crystal & space group & system & functional & result \\
\hline
TiAu$_4$ intermetallic & I4/m & -3% uniaxial strain along [110] & SevenNet-0 (machine-learned potential) & ΔE vs. the undeformed cell 1.669 meV/atom; stress along the uniaxial loading direction (positive for tension) -1.085 GPa \\
ordered ZnSe$_{0.2}$Te$_{0.8}$ & I$\bar{4}$m2 & - & CAM-B3LYP & elastic modulus C$_{33}$ 77.18 GPa; elastic modulus C$_{44}$ 37.27 GPa; Voigt-Reuss-Hill Poisson ratio ν$_{VRH}$ 0.270; longitudinal sound speed in the polycrystalline material 4.061 km/s; polycrystalline transverse sound velocity 2.279 km/s; Debye temperature (elastic) 249.2 K \\